DFT results

Compound & Space group & Case & Method & Lowest zone-centre optic mode frequency (negative when imaginary) [cm^-1] \\
\hline
Ca3PdAs4 & Immm & - & PBEsol & 50.99 \\
MgIrGa & I4mm & +1% (001) biaxial strain & PBEsol & 162.2 \\